[HISS+SOC] CaCd3F8 [Pm-3m]: energy of mixing from CaF2 and CdF2 in the Fm-3m structure = 1.395 meV/atom
[BEEF-vdW] CaCdF4 [P4/mmm]: energy of mixing from CaF2 and CdF2 in the Fm-3m structure = 1.480 meV/atom